Ba2B6O9(OH)4 [P21] by r2SCAN => Pugh ratio (K/G) 1.58, compressional wave velocity 5.78 km s⁻¹, shear wave velocity 3.39 km s⁻¹, mean sound velocity v_m 3.76 km s⁻¹, Debye temp. 520 K, κ_L,min 1.5 W/m·K
Zn5PtY2 [Cmcm, No. 63] by r2SCAN => calculated energy band gap 0.00 eV
Al20Ti2Yb [Fd-3m, No. 227] by r2SCAN => incompressibility 93 GPa
Zr3La4O12 [P-1, No. 2] by r2SCAN => avg. Bader vol. (La) 18.4 Å³, avg. Bader vol. (Zr) 10.7 Å³, avg. Bader vol. (O) 14.6 Å³
Mn2KCs3Cl8 [P-3m1, No. 164] by r2SCAN+U+rVV10 shifted to the HSE06 gap => n_⊥c (λ = 589 nm) 1.62, n (E ∥ c, λ = 589 nm) 1.66
TbSb2O4Cl [P4/mmm] by r2SCAN (remark: 4f levels left out) => E_above_hull 0.0 meV per atom, crystal density 6.63 g/cc, energy of formation including the spin-orbit interaction -2.196 eV per atom
OsNi2Na3O6 [C2/m, No. 12] by r2SCAN+U => ΔE_f -1.55 eV per atom
GeV2O6 [P-1, No. 2] by r2SCAN+U => conduction-band density-of-states effective mass 0.95 m0, N_C (300 K) 2.3e+19 per cm³, splitting between the lowest CB and the next like-spin CB 0.43 eV, opposite-spin CB edge relative to the overall CB minimum 0.75 eV, effective mass of a hole (m*_h) 3.0 m0, density of states effective mass of holes 4.3 m0
In2AuCa [Cmcm, No. 63] by r2SCAN => ΔE_f -0.64 eV per atom
Ag2TeSeS2 [Cc] by r2SCAN+rVV10 => avg. Bader vol. (Ag) 21.0 Å³, avg. Bader vol. (Te) 23.2 Å³, avg. Bader vol. (Se) 27.7 Å³, avg. Bader vol. (S) 23.8 Å³
PuMgNa2S4 [P2/m, No. 10] by r2SCAN => average Bader charge of Na 0.86 e, average Bader charge of Mg 1.71 e, average Bader charge of Pu 1.97 e, average Bader charge of S -1.35 e
BiAsS3 [Pnma, No. 62] by r2SCAN+rVV10 => shear modulus of elasticity 13.6 GPa, elastic modulus 35.2 GPa, transverse contraction ratio 0.29, crystal density 5.38 g/cc, bulk modulus (K) 24.1 GPa, A^U 2.4
CsSb2O8P [C2/m, No. 12] by r2SCAN shifted to the HSE06 gap => direct absorption onset at α = 1 μm⁻¹ 4.89 eV, calculated energy difference ΔE (absorption onset minus band gap) 0.75 eV, direct absorption onset at α = 10 μm⁻¹ 5.59 eV, direct optical absorption coefficient α at λ = 589 nm 0.00 per μm, photovoltaic efficiency limit of a 0.5 μm film from direct optical transitions 0.0 %
Ga3ZnIr2Ca2 [Cm, No. 8] by r2SCAN => average Bader charge of Ca 1.40 e, average Bader charge of Ir -1.59 e, average Bader charge of Zn 0.05 e, average Bader charge of Ga 0.11 e
Ir2CrV [P4/mmm, No. 123] by r2SCAN + spin-orbit coupling => anisotropy constant K 2.38 MJ/m³, anisotropy energy E_ani 0.81 meV per magnetic atom
IrRu4Y2B4 [Fmmm, No. 69] by r2SCAN => shear modulus of elasticity 88.4 GPa, elastic modulus 232 GPa, transverse contraction ratio 0.31, crystal density 9.03 g/cc, bulk modulus (K) 204 GPa, A^U 0.18
Al3Ir2 [P-3m1, No. 164] by r2SCAN => iridium 5d density of states at the Fermi energy per eV per iridium atom 0.63, aluminum 3p density of states at the Fermi energy per eV per aluminum atom 0.36
MoCeLi2F8 [P-1, No. 2] by r2SCAN+U => n(F 2p) per atom summed over filled states 5.6, mean energy of the filled fluorine 2p states measured from the valence band edge -5.40 eV
GaLaSi [P63/mmc, No. 194] by r2SCAN => ΔE_f -0.80 eV per atom
ZrPt5Ga [P4/mmm] by r2SCAN => n(Zr 4d) per atom summed over filled states 2.9, occupied Zr 4d band centre relative to E_F -3.53 eV, n(Pt 5d) per atom summed over filled states 9.0, occupied Pt 5d band centre relative to E_F -3.26 eV, n(Ga 4s) per atom summed over filled states 1.2, occupied Ga 4s band centre relative to E_F -7.45 eV
Sn2OsNiNb2 [I-42d, No. 122] by r2SCAN => ΔE(VB1–VB2) 0.45 eV
CrNiTe3 [R-3, No. 148] by r2SCAN => n(Ni 3d) per atom summed over filled states 8.7, occupied Ni 3d band centre relative to E_F -2.65 eV, n(Cr 3d) per atom summed over filled states 4.9, occupied Cr 3d band centre relative to E_F -2.25 eV, n(Te 5s) per atom summed over filled states 1.8, occupied Te 5s band centre relative to E_F -11.55 eV
BiZn2IrO8 [Cmmm] by r2SCAN => absorptive part of the interband relative permittivity at 0.5 eV 5.4, absorptive part of the interband relative permittivity at 0.75 eV 6.1, absorptive part of the interband relative permittivity at 1 eV 15, absorptive part of the interband relative permittivity at 1.25 eV 13, absorptive part of the interband relative permittivity at 1.5 eV 9.7, absorptive part of the interband relative permittivity at 2 eV 8.8
magnesium pyrovanadate [C2/c, No. 15] by r2SCAN => avg. Bader vol. (Mg) 5.1 Å³, avg. Bader vol. (V) 7.4 Å³, avg. Bader vol. (O) 17.4 Å³
L21 SnFeCo2 by r2SCAN => elastic modulus c11 258 GPa, elastic modulus c12 144 GPa, elastic modulus c44 111 GPa
Bi3In5O12 [Ia-3d] by r2SCAN => magnitude of the O quadrupole coupling constant 2.26 MHz, highest O NQR frequency 0.653 MHz
In2Sc6C [Fm-3m, No. 225] by r2SCAN => absorptive part of the interband relative permittivity at 0.5 eV 54, absorptive part of the interband relative permittivity at 0.75 eV 22, absorptive part of the interband relative permittivity at 1 eV 14, absorptive part of the interband relative permittivity at 1.25 eV 20, absorptive part of the interband relative permittivity at 1.5 eV 24, absorptive part of the interband relative permittivity at 2 eV 15
Ti2FeCoIr2Al2 [P-4m2] by r2SCAN => magnetic moment 0.00 Bohr magnetons per atom
NiRaF4 [Cmc21, No. 36] by HSE06 => calculated direct band gap 6.11 eV, calculated band gap in the presence of spin-orbit coupling 6.06 eV
lutetium orthovanadate [Cmcm, No. 63] by r2SCAN => elastic modulus c44 49.2 GPa, elastic modulus c55 61.0 GPa, elastic modulus c66 26.5 GPa
Ru3LaBa4O12 [C2/m, No. 12] by r2SCAN => hole effective mass along b 4.3 m0
SnHf2N MAX phase by r2SCAN => average Bader charge of Hf 1.50 e, average Bader charge of Sn -1.00 e, average Bader charge of N -2.01 e